Simulation summary

Within transition-state theory on r²SCAN+rVV10 (no better than guessing on published processes), the initial uptake of Mo(CO)6 with no inhibitor on bare Mo(110) versus hydroxylated wurtzite ZnO(0001), with 5.6 bridging OH per nm² (10 Pa precursor partial pressure) (remark: this method missed its lab check on sticking probabilities; first steps on ideal surfaces, not a film's selectivity; the limits are for a further step that takes 1 s or no time; this approach missed its lab check on selectivity; uptake on Mo(110) may be too high) is found to have a lower limit of log10 of the uptake rate on Mo(110) over that on ZnO (250 °C) of 2.9, a lower limit of log10 of the uptake rate on Mo(110) over that on ZnO (350 °C) of 3.2, a upper limit of log10 of the uptake rate on Mo(110) over that on ZnO (250 °C) of 6.0 and a upper limit of log10 of the uptake rate on Mo(110) over that on ZnO (350 °C) of 7.2.